Computed values

amorphous In-Ga-Zn oxide (In:Ga:Zn = 2:1:3), O atom (neighbours Zn at 1.87 Å (which has 3 O), Zn at 1.98 Å (4 O), Zn at 2.04 Å (4 O), Zn at 2.07 Å (5 O); 2.93 Å from the defect) at an O vacancy (charge +2; the missing O was bonded to 2 Ga and 1 Zn; nearest metals Ga at 1.4 Å, Zn at 2.2 Å, Ga at 2.5 Å, Zn at 2.7 Å and Zn at 2.8 Å) / LAK with a full core hole on r2SCAN geometries (remark: such values missed their lab check; a learned potential made the glass; includes a lasting rearrangement of the glass) / oxygen K-edge absorption threshold shift ΔE relative to the same atom in the absence of the defect: 0.25 eV / shift of the intensity-weighted mean energy of the O K-edge absorption vs. the same atom with the defect absent: -0.36 eV
amorphous InGaZnO4 of low density (5.24 g/cm³), O atom (of a hydroxyl; neighbours Zn at 1.90 Å (which has 4 O), In at 2.14 Å (5 O); H at 0.972 Å; 0.97 Å from the defect) at interstitial H (charge +1; as a hydroxyl; nearest metals Zn at 2.5 Å, In at 2.7 Å, Zn at 3.0 Å, Zn at 3.1 Å and Ga at 3.4 Å) / LAK with a full core hole on r2SCAN geometries (remark: such values missed their lab check; a learned potential made the glass; includes a lasting rearrangement of the glass) / oxygen K-edge absorption threshold shift ΔE relative to the same atom in the absence of the defect: 1.82 eV / shift of the intensity-weighted mean energy of the O K-edge absorption vs. the same atom with the defect absent: 0.67 eV
a-InGaZnO (In:Ga:Zn = 10:1:1), O atom (neighbours In at 2.01 Å (which has 5 O), In at 2.08 Å (6 O); 3.85 Å from the defect) at an O vacancy (charge +2; the missing O was bonded to 2 In and 1 Ga; nearest metals Ga at 1.3 Å, In at 2.4 Å, In at 2.5 Å, Zn at 2.9 Å and In at 3.3 Å) / r2SCAN with a full core hole (remark: such values missed their lab check; a learned potential made the glass; includes a lasting rearrangement of the glass) / oxygen K-edge absorption threshold shift ΔE relative to the same atom in the absence of the defect: -1.14 eV / shift of the intensity-weighted mean energy of the O K-edge absorption vs. the same atom with the defect absent: -0.21 eV
amorphous Ga-Zn oxide (Ga:Zn = 1:1), O atom (neighbours Ga at 1.81 Å (which has 4 O), Zn at 1.87 Å (4 O), Zn at 2.07 Å (5 O); 2.63 Å from the defect) at an O vacancy (charge +2; the missing O was bonded to 2 Ga and 2 Zn; nearest metals Ga at 2.2 Å, Zn at 2.4 Å, Zn at 2.5 Å, Ga at 2.6 Å and Ga at 3.2 Å) / r2SCAN with a full core hole (remark: such values missed their lab check; a learned potential made the glass) / oxygen K-edge absorption threshold shift ΔE relative to the same atom in the absence of the defect: -0.58 eV / shift of the intensity-weighted mean energy of the O K-edge absorption vs. the same atom with the defect absent: -0.26 eV
non-crystalline Ga2O3, O atom (neighbours Ga at 1.83 Å (which has 4 O), Ga at 1.92 Å (4 O), Ga at 1.98 Å (5 O); 1.82 Å from the defect) at an O vacancy (charge +2; the missing O was bonded to 3 Ga; nearest metals Ga at 2.0 Å, Ga at 2.2 Å, Ga at 2.6 Å, Ga at 3.1 Å and Ga at 3.4 Å) / LAK with a full core hole on r2SCAN geometries (remark: such values missed their lab check; a learned potential made the glass) / oxygen K-edge absorption threshold shift ΔE relative to the same atom in the absence of the defect: 0.15 eV / shift of the intensity-weighted mean energy of the O K-edge absorption vs. the same atom with the defect absent: -0.19 eV
gallium zinc oxide (amorphous, 2 Ga per 1 Zn), O atom (of a hydroxyl; neighbours Ga at 1.89 Å (which has 4 O), Zn at 2.15 Å (4 O), Zn at 2.15 Å (5 O); H at 0.977 Å; 0.98 Å from the defect) at interstitial H (charge +1; as a hydroxyl; nearest metals Ga at 2.3 Å, Zn at 2.6 Å, Zn at 2.6 Å, Ga at 3.1 Å and Zn at 3.1 Å) / LAK with a full core hole on r2SCAN geometries (remark: such values missed their lab check; a learned potential made the glass) / oxygen K-edge absorption threshold shift ΔE relative to the same atom in the absence of the defect: 2.01 eV / shift of the intensity-weighted mean energy of the O K-edge absorption vs. the same atom with the defect absent: 0.56 eV
a-InGaZnO (In:Ga:Zn = 3:2:1), O atom (neighbours In at 2.04 Å (which has 5 O), In at 2.07 Å (4 O), In at 2.25 Å (4 O); 3.54 Å from the defect) at an O vacancy (charge 0; the missing O was bonded to 2 In and 1 Ga; nearest metals In at 1.8 Å, In at 2.3 Å, Ga at 2.6 Å, Ga at 3.0 Å and Ga at 3.3 Å) / r2SCAN with half a core hole (remark: such values missed their lab check; a learned potential made the glass; it may ionize in a larger cell) / oxygen K-edge absorption threshold shift ΔE relative to the same atom in the absence of the defect: -1.06 eV / shift of the intensity-weighted mean energy of the O K-edge absorption vs. the same atom with the defect absent: -0.16 eV
indium gallium oxide (amorphous, 1 In per 2 Ga), O atom (neighbours Ga at 1.87 Å (which has 4 O), In at 2.06 Å (7 O), In at 2.18 Å (6 O); 3.84 Å from the defect) at an O vacancy (charge 0; the missing O was bonded to 1 In and 2 Ga; nearest metals Ga at 1.5 Å, In at 1.5 Å, Ga at 2.5 Å, Ga at 3.3 Å and In at 3.4 Å) / LAK with a full core hole on r2SCAN geometries (remark: such values missed their lab check; a learned potential made the glass) / oxygen K-edge absorption threshold shift ΔE relative to the same atom in the absence of the defect: -0.25 eV / shift of the intensity-weighted mean energy of the O K-edge absorption vs. the same atom with the defect absent: -0.06 eV